Calculated properties

TlSiP (P-3m1, No. 164) was studied in optB86b-vdW, where its formation energy equals -0.07 eV/atom.